DFT results

| Crystal | Space group | System | Method | Remark | Result |
|---|---|---|---|---|---|
| MoS2 (molybdenum disulfide) | P63/mmc | 2H polytype, in tension along [0001], other stresses relaxed | r²SCAN+rVV10 | this method missed its lab check | theoretical tensile strength, taken at the first true-stress peak 1.80 GPa; normalised ideal strength σid/E 0.038 |
| bare bixbyite In2O3(111) | - | surface O atom (bonded to 3 In, and to C of the adsorbate; 0.1 Å above the adsorbate-free surface's top heavy atom) beside intact adsorbed acetic acid, coverage 0.56 per nm² | r²SCAN+rVV10 | at best metastable, as a reacted form is lower | minimum bond distance r_min(O–In) 2.19 Å; longest O–In bond 2.41 Å; O–C(ads) bond length 1.49 Å |
| bare GaP(110) | - | etch step (*P)2(*PH)GaBr → the surface without it + GaBr(g) (GaBr leaving; once the site has reacted with 1 HBr), 1.25 nm² cell | RPBE//r²SCAN+rVV10 | not checked against measurements | ΔE to the separated products 1.89 eV; desorption energy of the product molecule 0.55 eV |
| interstitial Ir in a-Si:H with 10 at.% H | - | charge +1, Fermi level at mid-gap, mean over cells' lowest sites | r²SCAN+rVV10 on r²SCAN geometries | not checked against measurements; a learned potential made the glass; the glass settled further in some cells | insertion energy relative to bulk Ir -0.82 eV; dissolution energy with respect to a free Ir atom -8.39 eV |
| amorphous indium gallium zinc oxide with an atomic ratio of In:Ga:Zn = 1:1:4 | - | Zn atom (with a share of the trapped electrons; neighbours O at 2.00, 2.07, 2.14 and 2.25 Å; nearest metal In at 2.65 Å; 2.74 Å from the defect) at interstitial H (charge -1; as a hydroxyl; nearest metals Ga at 2.4 Å, Ga at 2.6 Å, Ga at 2.6 Å, Zn at 2.7 Å and Zn at 2.8 Å) | HSE06 ΔSCF on r²SCAN geometries | not checked against measurements; a learned potential made the glass; it may ionize in a larger cell; metals trap two of the electrons, and in HSE06 such forms are almost never as stable as charge +1; includes a lasting rearrangement of the glass; without the cell's charged background, about 0.2 eV higher per unit of positive charge | EB(Zn 2p) − ⟨EB(Zn 2p, defect-free film)⟩ 0.02 eV |
| C interstitial near the nitrided SiO2/4H-SiC interface on the polar faces | - | 0.6 Å into the amorphous SiO2 from interface 2, the C face, (000-1), of 4H-SiC against nitrided SiO2, bonded to 1 N + 1 O + 1 Si at charge +2, bonded to 1 N + 1 O + 2 Si at charge -2 | TASK | one site in one model; one charge is only metastable; its depth differs with its charge; the same calculation in HSE06 missed its lab check | E(+2/+1) − EV in terms of the 4H-SiC valence band edge -0.03 eV |
| W–O bond cleavage in WO2(OH)-OWO2OH (a cluster model of WO3) by OH⁻ in aqueous solution | - | 2 further explicit waters, etchant at 1 mol/L, hydrolysis | ωB97M-V/SMD//B3LYP-D4 | this method missed its lab check; includes the metal's uptake of water; the metal may hold too few waters; forms with a further bridge, which can be much lower, were left out | electronic energy change on forming the reactant complex from the isolated reactants -209.7 kJ mol⁻¹ |
| Al- and Ta-codoped o-ZrO2 (Pca2₁), Al at 6.25% and Ta at 6.25% of the cation sublattice | - | (001) film at -2% biaxial strain, one quasi-random Zr28Al2Ta2O64 cell, uniform polarization reversal with oxygen crossing the cation planes, through Pbcm | PBEsol | the same calculation in r2SCAN+rVV10 missed its lab check; real films switch at far lower fields | forward intrinsic coercive field (maximum-slope estimate from the switching path) 12.6 MV/cm; intrinsic coercive field from the maximum slope of the switching path, backward 12.1 MV/cm |
| aqueous reaction of water with Si(NHSiH3)3-NH2 (a model cluster for silicon nitride) that breaks the Si–N bond with the help of H2PO4⁻ | - | 3 further explicit waters, etchant at 1 mol/L, associative path | ωB97M-V/SMD//B3LYP-D4 | this method missed its lab check; another of the molecules may react from a side branch more easily; ωB97M-V's Si-N barriers are far below those from measured etch rates | Gibbs free energy of activation ΔG‡ at 25 °C for the greatest climb from the reactants or any previously reached minimum 47.0 kJ mol⁻¹; log10 of the per-bond transition state theory rate in s⁻¹ at 25 °C in 1 M etchant 4.6 |
| α-alumina | - | Ge-on-Al substitution adjacent to a Hf-on-Al substitution, charge -1, spin 1/2, about C3 symmetry | PBEsol on HSE06 geometries | - | sum of Al atomic spin populations 0.03 electrons; sum of Ge atomic spin populations 0.41 electrons; sum of Hf atomic spin populations 0.15 electrons; sum of O atomic spin populations 0.41 electrons |
| WS2 (tungsten disulfide) | - | W primary knock-on atom (PKA), 2H polytype, bonded to 6 S, 150-atom cell at 0 K, at r2SCAN+rVV10's lattice, kicked along [-1 0.52 0.48 0.11], 36° from pointing at a bonded neighbour, on a line that passes 0.9 Å from the W atom 3.0 Å ahead | r²SCAN molecular dynamics | - | maximum PKA displacement at a recoil energy of 6.91 eV 0.86 Å; maximum PKA displacement at a recoil energy of 11.9 eV 1.19 Å; maximum PKA displacement at a recoil energy of 17.2 eV 1.76 Å; maximum PKA displacement at a recoil energy of 20.6 eV 1.91 Å; maximum PKA displacement at a recoil energy of 24.8 eV 2.08 Å; maximum PKA displacement at a recoil energy of 29.7 eV 2.41 Å |
| NiSi | Pnma | Os migration by the vacancy mechanism, on Ni's site, paired with a vacancy of Ni, axes b < a < c, rich limits set by the pure elements or spontaneous vacancies, ignoring other compounds | optB86b-vdW on r²SCAN geometries | the same calculation in r2SCAN missed its lab check; diffusion in real samples may be far faster | diffusion activation energy at the equilibrium vacancy concentration under Ni-rich conditions 4.88 eV; diffusion activation energy at the equilibrium vacancy concentration under Si-rich conditions 3.90 eV |
| rearranged, initially bare monoclinic ZrO2(001) surface at an adsorbed HBr coverage of 8.4 nm⁻² | - | 1.07 nm² cell | HSE06//r²SCAN+rVV10 | a rebuilt layer, which a real surface needn't reach | E_vac(modified) − E_vac(unmodified), each relative to the potential deep in the slab 0.49 eV |
| reaction Pt(MeCp)(CH3)3* → Pt(MeCp)(CH3)2* + CH3* on Pt(111) | - | - | RPBE//rev-vdW-DF2 | only an estimate, as no saddle converged; the reactant is unbound in this method, so this means little | forward activation barrier from the adsorbed reactant 0.32 eV |
| HfO2 (hafnium oxide) | Pca21 | N-on-O substitution adjacent to a Zr-on-Hf substitution, charge 0, spin 1/2, on the O site with 3 Hf at a mean 2.10 Å, about C1 symmetry, nucleus: O with 4 Hf at 2.13 to 2.24 Å, 2.78 Å from the atom with the most spin | HSE06 | the electron may be partly the host's own | ¹⁷O A_iso -10.6 MHz; ¹⁷O anisotropic hfi parameter (A∥ − a)/2 -4.15 MHz; quadrupolar coupling constant χ of oxygen-17 -1.53 MHz; η 0.34; integrated spin magnetization in the atom's Voronoi volume 0.024 electrons; local s-channel spin population (PAW-sphere projection) 0.001 electrons |
| Ge (germanium) | Fd-3m | substitutional Ag on the Ge site at a perfect screw dislocation, Burgers vector 1/2⟨110⟩, line along ⟨110⟩, core structure: glide set, reconstructed with a double period, one defect per 16.1 Å of line | r2SCAN | - | Ag nearest-neighbour distance at the dislocation core (q = -1) 2.49 Å; Löwdin atomic charge of Ag at the dislocation core (defect charge state -1) 0.71 e; distance of the lowest-energy site from the dislocation core centre, charge state -1 2.9 Å; Voronoi excess volume, before segregation, of its most favourable core site at charge -1 5.4 % |
| Si2N2O (disilicon dinitride oxide) | Cmc21 | Al-on-Si substitution adjacent to an Al-on-Si substitution, charge -1, spin 1/2, about C1 symmetry, nucleus: Al with 1 O at 1.70 Å and 3 N at 1.81 to 1.87 Å, part of the defect, 1.87 Å from the atom with the most spin | r²SCAN on HSE06 geometries | the isotropic part lacks core polarization | ²⁷Al isotropic hyperfine coupling constant -23.6 MHz; ²⁷Al dipolar hyperfine coupling b (A∥ = a_iso + 2b) 0.35 MHz |
| Sn_6 on clean GaAs(110) | - | unreacted with the surface | r²SCAN+rVV10 | this method missed its lab check; the flat form isn't level | ΔE(upright or heaped − flat-lying) 0.21 eV |
| amorphous In-Ga-Zn oxide (In:Ga:Zn = 1:2:1) | - | O atom (bonded to 1 In and 2 Ga; 3.38 Å from the defect) at an O vacancy with one H 3.3 Å away (charge -1; as H on metal; the missing O was bonded to 2 Ga and 1 Zn; the metals nearest to the vacant site are In at 1.5 Å, Ga at 1.8 Å, Zn at 2.1 Å, In at 3.2 Å and Ga at 3.3 Å) | r2SCAN | not checked against measurements; a learned potential made the glass; metals trap two of the electrons, and in HSE06 such forms are almost never as stable as charge +1; without the cell's charged background, about 0.2 eV higher per unit of positive charge; with the core hole its sign may differ | O 1s binding energy shift in the initial-state approximation, relative to the O mean in the pristine film 0.15 eV; initial-state O 1s core-level shift (CLS) from the same atom's binding energy in the pristine structure 0.17 eV |
| interface diffusion of Ru along the Cu(111)‖3C-SiC(111) coincidence interface (Si-terminated 3C-SiC) | - | matched at 13:9 surface cells, rotated by 13.9°, SiC strained by -1.4% and -1.4% | PBEsol | the same calculation in r2SCAN missed its lab check; an idealized interface | energy of substitutional Ru above the most favourable Ru configuration there 0.00 eV |
| β-Si3N4(0001) with 6.0 F and 6.0 NH per nm² | - | C atom (bonded to 2 H, C and Al; one of 3 alike) of intact adsorbed AlEt3, coverage 0.67 per nm² | HSE06 ΔSCF on r²SCAN+rVV10 geometries | not checked against measurements; at best metastable, as a reacted form is lower | binding-energy shift ΔEB of the C 1s level relative to C with 2 H, C and Al as neighbors in gaseous Et3Al -1.16 eV |
| α-cristobalite SiO2(101) with 4.9 single silanols per nm² | - | etch step (*O)SiF3 + HF(g) + NH3(g) → *OH + NH3(g) + SiF4(g) (HF breaking the last Si-O back bond, with NH3 as the proton's relay), 1.63 nm² cell | r²SCAN+rVV10 | this method missed its lab check on barriers; a barrierless path may exist; a higher saddle may lie on the way; a lower path may exist; a proton is already shared or passed in the adsorbed state; the saddle covers only a later part of the step | Ea (from the adsorbed state) 0.72 eV; overall activation energy (maximum energy rise from any state to any later state, desorption included) 1.93 eV |
| amorphous indium gallium zinc oxide with an atomic ratio of In:Ga:Zn = 2:3:1 | - | O atom (neighbours Ga at 1.88 Å (which has 5 O), Zn at 1.97 Å (4 O), Zn at 2.01 Å (4 O), Ga at 2.06 Å (5 O)), defect-free, quenched sample 5 | r2SCAN | not checked against measurements; a learned potential made the glass | O 1s binding energy shift in the initial-state approximation, relative to the O mean in the pristine film 0.24 eV |
| Pca2₁ HfO2 with 6.25% Tb on cation sites, compensated by vacancies on 1.56% of O sites | - | stress-free, one quasi-random Hf30Tb2O63 cell, uniform polarization reversal through the tetragonal structure | PBEsol | not checked against measurements; the tetragonal structure is distorted | energy barrier for polarization reversal 63.6 meV per formula unit; energy of the polarization-reversed state with respect to the starting state, for a fixed dopant arrangement 18.9 meV per formula unit; switched charge density along c divided by two (Ps) 49.5 μC/cm2 |
| gas-phase dissociative electron attachment e⁻ + Pd(OH)(Me-amd) → Pd(Me-amd) + OH⁻ | - | Me-amd: N,N'-dimethylacetamidinato | ωB97M-V//ωB97X-D3(BJ) | not checked against measurements | thermochemical onset at 0 K 1.14 eV |
| the second transition state in the aqueous cleavage of the Si-N bond of SiF2-NH in the ring SiF2NH(SiH2NH) (a cluster model of silicon nitride) by HF with H3O⁺ | - | 3 further explicit waters, etchant at 1 mol/L, its parts already together, associative path; at this point: Si-N breaks | B3LYP-D4/C-PCM | a structure keeps a stray imaginary mode | Si(central)–N(leaving) bond length 2.510 Å; unsigned wavenumber of the imaginary mode 161 cm-1 |
| gaseous In(C4H10NO)(Me)2 (C4H10NO has SMILES CNCCC[O-]) | - | from the crystal with space group P21, 2 formula units per primitive cell, hypothetical packing copied from the Ga analogue | rev-vdW-DF2 | - | lowest harmonic vibrational frequency 29 cm-1 |
| wurtzite zinc oxide | - | Na-on-Zn substitution adjacent to a S-on-O substitution, charge +1, C1 symmetry, local vibrational mode: the 2nd highest of 3 found about its light atoms, in a phonon gap | r2SCAN | its lab check passed, but had no case like this | harmonic frequency shift Δω for ³⁴S relative to ³²S at the defect's sulfur site -5.9 cm-1 |
| ordered In0.5Ga0.5As | - | In primary knock-on atom (PKA), CuAu-ordered zinc blende structure, bonded to 4 As, 144-atom cell at 0 K, kicked along [1 0.68 -0.52], 62° from pointing at a bonded neighbour, on a line that passes 1.3 Å from the As atom 4.7 Å ahead, one trajectory after a recoil of 10.9 eV | r²SCAN molecular dynamics | - | number of arsenic vacancies remaining 0.00; number of gallium vacancies remaining 0.00; number of indium vacancies remaining 1; residual misplaced atom count (interstitial, shifted or anti-site) 1; N_repl (same-species replacements) 0.00; final PKA distance d_final from its starting site 5.0 Å |
| reaction of Si(OH)3-OH with H3PO4 in water that breaks the Si-O bond | - | 2 further explicit waters, etchant at 1 mol/L, associative path | ωB97M-V/C-PCM//B3LYP-D4 | this method missed its lab check | complexation free energy at 25 °C (reactant complex minus separated reactants) 7.4 kJ mol⁻¹; ΔG_TS1 relative to the sum of the isolated reactants (Si–O bond making, T = 25 °C) 35.0 kJ mol⁻¹; relative free energy ΔG of the adduct IM1 at 25 °C (separated reactants taken as zero) 33.1 kJ mol⁻¹; Gibbs free energy of the second transition state (H transfer) relative to the separated reactants at 25 °C 50.4 kJ mol⁻¹; Gibbs free energy of the second intermediate (adduct) relative to the separated reactants at 25 °C 36.4 kJ mol⁻¹; ΔG(TS3, Si–O cleavage) vs. separated reactants at 25 °C 36.0 kJ mol⁻¹ |
| beta-Ga2O3 | C2/m | Sn on Ga's site next to Zn on Ga's site, in its lowest form at each charge | HSE06 | the pair may not be bound; the supercell may bias an open shell's anisotropy; its two charges lie on unlike sites or axes; a charge isn't stable at this strain; not checked against measurements | (+2/+1) charge transition level above the VBM at +2% biaxial strain in the (001) plane 0.434 eV |
| hydroxylated bixbyite Y2O3(111), OH_br density = 3.1 nm⁻² (br = bridging) | - | reaction O-Y(MeCp)2* + H2O → O-Y(MeCp)(OH)* + MeCpH (co-reactant's ligand exchange; following O-H* + Y(MeCp)3 → O-Y(MeCp)2* + MeCpH; the grafted Y is bonded to one O and one OH of the surface), 1.94 nm² cell | r²SCAN+rVV10 | - | qB(reacting Y, TS) 2.14 e; qB(reacting O, TS) -1.33 e; qB(reacting H, TS) 0.39 e |